Computed values

Formula, Symmetry, Case, Theory, Remark, Gallium-69 contact hyperfine constant [MHz], Axial hyperfine coupling constant b of ⁶⁹Ga (with A∥ = a + 2b) [MHz]
β-Ga2O3, C2/m, "Mo on Ga's site, charge 0, spin 3/2, on the Ga site with 6 O at a mean 2.00 Å, about Cs symmetry, nucleus: Ga with 6 O at 1.93 to 2.08 Å, 3.09 Å from the atom with the most spin, mean of 2 alike", PBEsol on HSE06 geometries, the isotropic part lacks core polarization, 79.9, 0.88
wurtzite GaN, -, "Li_Ga–Sc_Ga, charge -1, spin 1/2, about C1 symmetry, nucleus: Ga with 4 N at 1.92 to 1.95 Å, 1.95 Å from the atom with the most spin", PBEsol on HSE06 geometries, the isotropic part lacks core polarization, -68.1, 2.55